DFT results

When gaseous V(OH)2⁻ (triplet, anion of: dihydroxovanadium) is calculated with ωB97X-D3(BJ) (remark: a ground state's spin is unsure), the charge on the V atom from Hirshfeld population analysis (HPA) is -0.38 e, the q_Hirshfeld per OH ligand is -0.31 e, the net Hirshfeld spin population at the V site is 2.06 and the sum of the O and H Hirshfeld spin populations in each hydroxo ligand is -0.03.
When gaseous VH⁺ (quartet, cation of: vanadium monohydride) is calculated with ωB97X-D3(BJ), the charge on the V atom from Hirshfeld population analysis (HPA) is 1.09 e, the charge on the H atom from Hirshfeld population analysis (HPA) is -0.09 e, the net Hirshfeld spin population at the V site is 3.02 and the net Hirshfeld spin population at the H site is -0.02.